| crystal | symmetry | system | method | binding energy Eb of one inserted He atom [eV] | volume occupied by a single inserted He atom [Å^3] | change in total magnetic moment of the cell on adding one He atom [Bohr magnetons] |
|---|---|---|---|---|---|---|
| Co14Al | P42/mnm | interstitial He | r²SCAN | -4.18 | 9.0 | 0.17 |